According to HSE06 on r2SCAN geometries, an In atom (bonded to 6 O; 2.95 Å from the defect) at interstitial H (charge -1; as a hydroxyl; nearest metals In at 2.5 Å, Zn at 2.6 Å, In at 2.7 Å, In at 2.9 Å and In at 2.9 Å) in amorphous InZnO_x (In/Zn = 2/1) (remark: such values missed their lab check, which had only other elements; a learned potential made the glass; it may ionize in a larger cell; metals trap two of the electrons, and in HSE06 such forms are almost never as stable as charge +1; includes a lasting rearrangement of the glass; the sign means little, as η is near 1) has a QCC C_Q for In-115 of 162 MHz. At the PBEsol + Boltzmann transport with electron-phonon scattering level, ordered Mg0.5Cd0.5Ag [Fm-3m] (remark: the same calculation in r2SCAN missed its lab check) shows an electron-phonon resistivity ρ_e-ph at T = 295 K of 4.43 uOhm cm and a λ_mfp at 295 K, from ρλ/ρ_e-ph of 20.8 nm.